Simulation summary

formula & symmetry & system & functional & remark & result \\
\hline
free pair of neutral boron and sodium atoms & - & projectile: Na, target: B at rest, energy: lab frame, scattering: classical, potential: repulsive part, state: lowest found & scalar-relativistic r²SCAN & not checked against measurements & nuclear stopping power per unit atomic number density at 313 eV 194 eV Å²; nuclear stopping power per unit atomic number density at 938 eV 294 eV Å²; nuclear stopping power per unit atomic number density at 3127 eV 371 eV Å²; nuclear stopping power per unit atomic number density at 9380 eV 358 eV Å² \\
antimonselite (antimony triselenide) & - & Ga-for-Sb substitution (GaSb), Wyckoff position 4c, coordinated by 5 Se at an average distance of 2.84 Å & r²SCAN+rVV10 with HSE06 band edges & a charge may not be stable; a lower state may be missing & (0/2-) transition level above the valence band 1.22 eV; (0/2-) transition level below the conduction band 0.19 eV \\
bare W(110) substrate & - & ordered monolayer of the amine C12H27N (R-NH2 → RNH2*, R = dodecyl), 3.54 molecules/nm², 1 per cell & rev-vdW-DF2 & not checked against measurements & SAM formation energy per molecule vs the unfunctionalized surface and gas-phase precursor (negative if exothermic) -2.17 eV; reaction energy per unit area relative to the uncoated surface and gas-phase molecules (negative = favorable) -7.7 eV/nm²; work function of the unfunctionalized surface 5.07 eV \\
hydrolytic cleavage of the silicon–oxygen bond of the low-k organosilicate model compound Si(CH$_3$)(OH)$_2$-OSiH$_3$ by H$_3$O⁺ in aqueous acid & - & 3 additional explicit H₂O, etchant at 1 mol L⁻¹, associative reaction path & LC-ωPBE-D3(BJ)/SMD//B3LYP-D4 & this method missed its lab check; probably too high, as the hydronium must stay beside the bond & maximum Gibbs energy rise from the reactants or any minimum to a later transition state at 25 °C 88.7 kJ mol⁻¹; log10(k$_{Eyring}$/s⁻¹) per bond at 25 °C with 1 mol/L etchant -2.7 \\
quartz (silicon dioxide) & P3$_2$21 & Os-for-Si substitution (OsSi), overall spin moment 0 μB when the defect charge is 0, 1 μB when it is -1, metastable arrangement when it is -1 & DFT (r2SCAN) & the spin is unsure; a lower electronic state was found; the carrier changes its orbital on the way; a real capture probably passes through an excited state; from an extrapolated curve; such barriers missed their lab check, and real ones can be far lower & classical barrier for electron capture at charge state 0 (configuration-coordinate diagram) 0.05 eV; classical hole capture barrier at charge -1 from the configuration coordinate diagram 1.09 eV \\
amorphous-phase Al$_2$O$_3$, θ(F) = 7.2 nm⁻² & - & reaction Al* + 3 F* + NH3(g) → Al vacancy + AlF3(NH3)(g) at a top Al atom (originally bonded to 2 O and 2 F), lateral cell area of 1.11 nm² & r²SCAN+rVV10 & not checked against measurements; one patch of a glass that a learned potential made; the surface is metastable, as it has a lower form & energy change of the overall reaction per etched atom 1.45 eV \\
amorphous In-Ga-Zn-O (In:Ga:Zn = 3:1:2) & - & In atom (bonded to 5 O at 2.03 to 2.32 Å), pristine, quenched model 6 & r²SCAN with semicore states & such values missed their lab check, which had only other elements; a learned potential made the glass & ¹¹⁵In quadrupolar coupling constant C_Q -127 MHz \\
HZO & Pc & Ga-for-Hf substitution (GaHf), polar orthorhombic phase, Hf and Zr in alternate (001) planes, charge +1, spin 1, about C1 symmetry, nucleus: O with 1 Hf at 2.05 Å and 2 Zr at 2.05 to 2.17 Å, 2.77 Å from the atom with the most spin & hybrid DFT (HSE06) & a lower, rearranged state exists & isotropic part of the ¹⁷O hyperfine tensor -4.30 MHz; A$_{dip}$(¹⁷O) (A∥ = A$_{iso}$ + 2A_dip) -3.08 MHz; ¹⁷O quadrupole coupling constant -1.44 MHz; asymmetry parameter η 0.38; Voronoi atomic spin population ρ 0.033 electrons; integrated s spin density inside the atomic PAW sphere 0.001 electrons \\
1L-In$_2$S$_3$ (α-In$_2$Se$_3$ type) & - & lowest form kept from a search in a 3×1 cell, on the polar form's lattice, space group P1 & r²SCAN+rVV10 & not checked against measurements; only roughly relaxed, and may have returned to the polar or another known form & total energy minus that of the polar structure -38.00 meV per 5-atom cell; magnitude of the electrostatic potential step across it 0.120 V; thickness between the outermost atomic planes 6.04 angstrom \\
rock-salt HfN Σ3 (110)/(114)[1-10] asymmetric tilt grain boundary & - & - & DFT (r2SCAN) & a lower structure may exist & maximum interstitial hole radius (hole center to nearest nucleus) 2.16 angstrom \\
MgO & Fm-3m & Sr on Mg's site, neutral & r²SCAN + T-matrix and Boltzmann transport & this method missed its lab check & lattice thermal conductivity at 300 K for a defect concentration of 1 × 10¹⁷ cm⁻³ 53.7 W/(m·K); k$_L$ (300 K, defect conc. 1e18 cm⁻³) 53.4 W/(m·K); lattice thermal conductivity (LTC) with 1 × 10^19 defects/cm^3 at T = 300 K 50.9 W/(m·K); lattice heat conductivity for 1 × 10²⁰ defects per cubic centimetre at 300 K 39.3 W/(m·K); k$_L$ (300 K, defect conc. 1e21 cm⁻³) 18.9 W/(m·K) \\
clean cobalt (0001) surface & - & HfCl4 adsorbed on a full inhibitor layer of (dimethylamino)trimethylsilane (bound by SiMe3(NMe2) → SiC5H14N* + ½ H2; 2.0 per nm²), less one molecule per cell,, 1.47 nm² slab cell, gas phase at 10 Pa & transition-state theory on optB88-vdW//r²SCAN+rVV10 & not checked against measurements; with estimated vibrations & log10(θ) at adsorption-desorption equilibrium for the intact molecule, 250 °C, reactions ignored 0.0 \\